Computed values

Within GGA-PBE, WGeSi2O8 (space group Pm, no. 6) is found to have a ⟨d⟩ from the W site to its 6 NNs of 2.029 angstrom. Within GGA-PBEsol, WTaV2C4 (space group C2/m, no. 12) is found to have a ⟨d⟩ from the W site to its 6 NNs of 2.163 angstrom. WSn2Se6 (space group C2/m) was studied in rev-vdW-DF2, where its ⟨d⟩ from the W site to its 6 NNs equals 2.562 angstrom. Within GGA-PBE, WHfO5 (space group Pm, no. 6) is found to have a ⟨d⟩ from the W site to its 6 NNs of 1.937 angstrom. Within GGA-PBE, WZrO4 (space group P2/c, no. 13) is found to have a ⟨d⟩ from the W site to its 6 NNs of 2.021 angstrom. W4Se5Te3 (space group Pm) was studied in r²SCAN+D3(BJ), where its ⟨d⟩ from the W site to its 6 NNs equals 2.602 angstrom. Within PBE+D3(BJ), WSnTiSe6 (space group Cm, no. 8) is found to have a ⟨d⟩ from the W site to its 6 NNs of 2.552 angstrom. Within GGA-PBEsol, ZrWO5 (space group Pm) is found to have a ⟨d⟩ from the W site to its 6 NNs of 1.921 angstrom. Within PBE+D3(BJ), PtWS4 (space group P2/m, no. 10) is found to have a ⟨d⟩ from the W site to its 6 NNs of 2.413 angstrom. WTaS2Se2 (space group C2/m, no. 12) was studied in PBE+D3(BJ), where its ⟨d⟩ from the W site to its 6 NNs equals 2.514 angstrom. Within r²SCAN, WV3O8 (space group C2/m) is found to have a ⟨d⟩ from the W site to its 6 NNs of 1.918 angstrom. Nb2TiWO8 (space group Cm) was studied in GGA-PBEsol, where its ⟨d⟩ from the W site to its 6 NNs equals 2.017 angstrom.